Computed values

formula	symmetry	system	theory	remark	substitution energy [eV]
lithium oxide	P4$_{2}$/mnm	N incorporated on the O sublattice (NO), 1 in 8	MACE-MPA-0 (machine-learned potential)	-	5.37
CGaTa$_{2}$ MAX phase	P6$_{3}$/mmc	Ni incorporated on the Ga sublattice (NiGa), 1 in 8	SOGGA11	doubtful: it includes the strain energy of another functional's geometry	0.53